Calculated properties

Within r2SCAN+U, BaCoWO6 (C2, monoclinic) is found to have a net spin moment of 0.00 μB/atom. CaYNi (Cmcm) was studied in DFT-r2SCAN, where its bare plasma frequency ω_pl equals 3.21 eV, its r.m.s. Fermi speed equals 3.87 ×10⁵ m/s, its interconnect figure of merit ρλ equals 19.6 ×10⁻¹⁶ Ω m², its plasma frequency along the direction where it is lowest equals 2.64 eV, its largest principal value of ω_p equals 3.67 eV and its resistivity scaling figure of merit ρλ for the best axis equals 16.6 ×10⁻¹⁶ Ω m². V6CrFe (C2/m, monoclinic) was studied in DFT-r2SCAN, where its E_f equals 0.00 eV per atom. NdRhGe2 (Cmcm, orthorhombic) was studied in DFT-r2SCAN, where its B_0 equals 112 GPa. UPt2Si2 (P4/nmm, tetragonal) was studied in DFT-r2SCAN, where its mean Bader charge on uranium atoms equals 1.72 e, its mean Bader charge on platinum atoms equals -1.75 e and its mean Bader charge on silicon atoms equals 0.89 e. NbCrMn (Imma, orthorhombic) was studied in DFT-r2SCAN, where its Bader volume averaged over Nb sites equals 15.2 Å3, its Bader volume averaged over Cr sites equals 13.1 Å3 and its Bader volume averaged over Mn sites equals 13.5 Å3. Within DFT-r2SCAN, Y2Ge2O7 (C2/m) is found to have a bulk modulus of 127 GPa. Ta4NbMo3 (Pmmm, orthorhombic) was studied in DFT-r2SCAN, where its interband ε_2 at 0.5 eV equals 95, its interband ε_2 at 0.75 eV equals 36, its interband ε_2 at 1 eV equals 23, its interband ε_2 at 1.25 eV equals 23, its interband ε_2 at 1.5 eV equals 21 and its interband ε_2 at 2 eV equals 16.